Simulation summary

[PBEsol ΔSCF on r²SCAN geometries] HfZrO4 (space group Pc), W on Hf's site next to a vacancy of O, polar orthorhombic phase, Hf and Zr in alternate (001) planes, charge +2, on the O site with 2 Hf at 2.13 to 2.25 Å and 2 Zr at 2.13 to 2.26 Å, atom: W with 6 O at 1.85 to 2.19 Å, part of the defect (remark: such values missed their lab check, which had only other elements; the ground state's spin is unsure): ΔEB(W 4f) relative to W_Hf (q = +2) = -1.49 eV
[RPBE//rev-vdW-DF2] breakdown of Ir(CH2CH)(C2H4) already adsorbed on iridium (100) into Ir(CH2CH)* and C2H4* (remark: this method puts whole depositions too far uphill): reaction energy with each species adsorbed separately = 0.36 eV
[HSE06 ΔSCF on r²SCAN+rVV10 geometries] clean (10-10) surface of wurtzite ZnO, C atom (in C2H5; bonded to 3 H and C) of the adsorbed product of the step ZnEt2 → ZnEt* + Et*, surface coverage 0.75 nm⁻² (remark: its lab check passed, but had no case like this; the product may have lower forms): C 1s core-level binding energy (CLBE, from the surface's pre-adsorption vacuum level, aligned to one measured peak) = 289.35 eV
[r2SCAN] zinc-blende indium phosphide, H at an interstitial site neighboring Si replacing In (H(i)–Si(In)), charge 0, C3v symmetry, local vibrational mode: the 2nd highest of 7, a bend or wag of H across its bond to Si, 2-fold degenerate: harmonic frequency = 899 cm-1, harmonic wavenumber for a supercell of 64 lattice sites with single-k-point sampling = 907 cm-1, harmonic vibrational frequency of the deuterated defect (H → D) = 643 cm-1
[r²SCAN+rVV10] amorphous Al2O3 (bare surface), etch step *Al + *OH + HCl(g) → *Al-Cl + H2O(g) (HCl turning OH into H2O; once the site has reacted with 1 HCl), at a site with one Al that starts bonded to O at 1.78, O at 1.79, O at 1.86, O at 1.89 and O at 1.90 Å, 1.11 nm² cell (remark: one patch of a glass that a learned potential made): calculated band gap of the thin slab before the reaction step, including surface states = 4.39 eV, calculated thin-slab band gap including surface states at the transition state = 4.38 eV, calculated electronic gap of the thin product slab (surface states included, no gas-phase products present) = 4.44 eV
[RPBE ΔSCF on r²SCAN+rVV10 geometries] bare Co(0001), surface Co atom (bonded to 9 Co, and to 2 C and Ru of the adsorbate; 0.1 Å above the adsorbate-free surface's top heavy atom) beside intact adsorbed tricarbonyl(1,3-cyclohexadiene)ruthenium, coverage 1.19 per nm² (remark: its lab check passed, but had no case like this; its calibration, in a metal, may not carry over; about the mean of a spin-split line): Co 2p3/2 BE (vs. EF, one-point calibration to experiment) = 778.27 eV
[HISS + one-dimensional multiphonon theory with HSE06 coupling] hexagonal gallium nitride, vacant Ga site neighboring Cd replacing Ga (Va(Ga)–Cd(Ga)), net spin moment: 0 μB for charge 0, 1 μB for charge -1, metastable defect configuration for charge -1 (remark: the same atoms are lower as another defect; a lower electronic state was found; from an extrapolated curve; other routes probably dominate; such values missed their lab check badly, and real capture can be far faster): direct non-radiative multiphonon capture cross-section for holes at room temperature, defect initially in charge state -1 = 4.3e-18 cm²
[r2SCAN] amorphous oxide of Ga and Zn in the atomic ratio 5:1, O atom (neighbours Ga at 1.83 Å (which has 5 O), Ga at 1.90 Å (4 O), Zn at 1.99 Å (4 O); 1.79 Å from the defect) at an O vacancy with one H 3.9 Å away (charge -1; as H on metal; the missing O was bonded to 2 Ga and 2 Zn; the metals nearest to the vacant site are Ga at 1.4 Å, Ga at 1.7 Å, Ga at 2.1 Å, Ga at 3.0 Å and Ga at 3.6 Å) (remark: not checked against measurements; a learned potential made the glass; metals trap two of the electrons; without the cell's charged background, about 0.2 eV higher per unit of positive charge; with the core hole its sign may differ): O 1s XPS binding energy shift (initial-state approximation) referenced to the mean of all O sites in the defect-free film = -0.95 eV, initial-state chemical shift of the O 1s XPS binding energy from the same atom's defect-free value = -1.05 eV
[ωB97X-D3(BJ)] gas-phase protolysis NiCp(NO) + HCOOH → Ni(HCOO)(NO) + CpH (remark: spin-contaminated): ΔS_rxn at 298 K and 1 bar = 21.4 J/(mol K), ΔZPE_rxn = -5.4 kJ mol⁻¹
[r²SCAN with semicore states] amorphous oxide of In and Ga in the atomic ratio 1:5, In atom (bonded to 6 O at 2.05 to 2.48 Å), defect-free, melt-quenched sample 6 (remark: such values missed their lab check, which had only other elements; a learned potential made the glass): ¹¹⁵In nuclear quadrupole coupling constant (C_Q) = -251 MHz
[rev-vdW-DF2] reaction Si(CH3)(N(C(CH3)(NCH3))(CH3))* → SiN(C(CH3)(NCH3))(CH3)* + CH3* on Ni(111) (remark: this method missed its lab check): Ea from the adsorbed reactant = 1.12 eV
[LAK on r²SCAN geometries] amorphous oxide of In and Ga in the atomic ratio 3:1, Ga atom (bonded to 5 O; 3.33 Å from the defect) at an O vacancy holding one H (charge +1; as H on metal; the missing O was bonded to 3 In; nearest metals In at 2.2 Å, In at 2.5 Å, In at 2.6 Å, In at 2.8 Å and Ga at 3.0 Å) (remark: such values missed their lab check; a learned potential made the glass): NQCC C_Q for Ga-71 = 22.4 MHz
[HSE06] diamond cubic silicon, substitutional In atom neighboring a substitutional Au atom (In(Si)–Au(Si)), charge +1, spin 1/2, about Cs symmetry, nucleus: Si with 3 Si at 2.34 to 2.35 Å and 1 Au at 2.40 Å, with the most spin (remark: the isotropic part lacks core polarization): isotropic HFCC of ²⁹Si = -54.6 MHz, anisotropic part b of the silicon-29 hyperfine interaction (where A∥ = a + 2b) = -27.9 MHz
[PBEsol on r²SCAN+rVV10 geometries] free-standing (001) slab of monoclinic (P21/c) HfO2 with 6 cation layers, 2×1 cell with bare faces: 2 Al substituted for Hf, 1 V_O, 53 Å² cell, dopant layer = 2nd cation layer from the surface (remark: not checked against measurements): Al solution energy referenced to α-Al2O3 and m-HfO2 = 0.720 eV per Al, E_vac offset change vs. undoped film (dopant-side face − far face) = 0.54 eV
[r2SCAN] cubic SrTiO3 (Pm-3m) containing 2.1×10²¹ cm⁻³ substitutional Y on Sr sites (12.5% site fraction), periodic dopants in the neutral charge state, lattice vectors of the r2SCAN-relaxed undoped host (remark: not checked against measurements; forms that distort the whole host were lower): direction-averaged linear strain of the lattice at zero stress = -0.167 %, fractional lattice constant change divided by dopant number density = -0.80 Å^3, calculated strain-induced band-gap shift (dopant lattice strain only) = 0.011 eV
[DD-PBE0 on HSE06 geometries] wurtzite AlN (space group P63mc), Se on N's site, charge 0, spin 1/2, about Cs symmetry, nucleus: Al with 4 N at 1.88 to 1.92 Å, 3.27 Å from the atom with the most spin (remark: the isotropic part lacks core polarization): ²⁷Al isotropic hyperfine coupling constant = 45.6 MHz, axial part b of the aluminum-27 hyperfine interaction (A∥ = A_iso + 2b) = 1.40 MHz
[r2SCAN] triniobium aluminide (Nb3Al) (space group Pm-3n), suspended 0.83 nm diameter [100]-oriented nanowire, wire stoichiometry Al4Nb12, 16 atoms in the 1D unit cell (remark: this method missed its lab check on elements' work functions; magnetic here, unlike the bulk, perhaps spuriously): electron work function = 3.92 eV
[LDA] layered hexagonal (held flat) GaN with Gd on 33.3% of the cation sites, clamped to the wurtzite phase's (0001) plane at -1% biaxial strain, one quasi-random Ga32Gd16N48 cell (remark: not checked against measurements): total energy difference with respect to the wurtzite-phase film = 387.0 meV per formula unit
[harmonic transition-state theory on r²SCAN+rVV10//rev-vdW-DF2] the reaction HCOOH* → HCO* + OH* on Ru(0001) precovered with 1.3 chd per nm², 1.59 nm² cell, chd: 1,3-cyclohexadiene (remark: the same calculation in rev-vdW-DF2 missed its lab check on clean surfaces' barriers; the search may have missed a lower arrangement of the layer): log10(k1/s⁻¹), forward step, T = 200 °C = 10.7, log10(k1/s⁻¹), forward step, T = 300 °C = 10.9, log10(k1/s⁻¹), forward step, T = 400 °C = 11.1
[PBEsol at r²SCAN's lattice] bixbyite indium oxide, O self-interstitial neighboring Ti replacing In (O(i)–Ti(In)), charge -1, C1 symmetry, local vibrational mode: the 2nd highest of 4, mostly of atoms other than the defect's O (remark: its lab check passed, but had no case like this): harmonic frequency = 686 cm-1
[B3LYP-D4/C-PCM] first TS of the aqueous SiF3-OSi(OH)3 + H3PO4 reaction (Si-O bond breaking, cluster model of SiO2), 4 further explicit waters, etchant at 1 mol/L, associative path; at this point: Si-O forms: r(Si–O_leaving) = 1.601 Å, imaginary frequency (absolute value) = 152 cm-1, silicon–oxygen separation along the forming bond = 2.247 Å, angle between the incoming and leaving groups at the reaction center = 85 °
[r2SCAN] iridium monosilicide (IrSi) (space group Pnma), brittle cleavage parallel to the (001) crystallographic plane, isostructural with MnP, b axis shortest and c longest, split between layers 0.79 Å apart to give two silicon-terminated surfaces (remark: r2SCAN probably overstates the clean faces' magnetism): unrelaxed E_sep (opening δ = 0.15 Å) = 0.176 J/m², unrelaxed E_sep (opening δ = 0.3 Å) = 0.584 J/m², unrelaxed E_sep (opening δ = 0.45 Å) = 1.100 J/m², unrelaxed E_sep (opening δ = 0.52 Å) = 1.353 J/m², unrelaxed E_sep (opening δ = 0.6 Å) = 1.642 J/m², unrelaxed E_sep (opening δ = 0.8 Å) = 2.330 J/m²
[PBEsol on r²SCAN+rVV10 geometries] free-standing (-111) slab of monoclinic (P21/c) ZrO2 with 6 cation layers, unpassivated, 44 Å² cell containing 2 Sc_Zr and 1 oxygen vacancy, dopants in the second cation layer from the surface (remark: the same calculation in r2SCAN+rVV10 missed its lab check; includes a move of the O vacancy to the surface): segregation energy from the film center, negative if favorable = -0.297 eV per Sc
[HSE06 (relaxed in HSE06)] N_O defect in a-In-Ga-Zn-O with a cation ratio of In:Ga:Zn = 2:3:1, per-site values, averaged (remark: a learned potential made the glass; not checked against measurements, and a related check on crystals missed): effective correlation energy U_eff = -0.36 eV